Simulation summary

When neutral Va_Pt in IrPtCuAl (F4̄3m, No. 216) (32-site supercell, all Δμ = 0 relative to the elemental phases) is calculated with LAK (remark: doubtful: it includes the strain energy of another functional's geometry), the defect formation energy is 1.4 eV.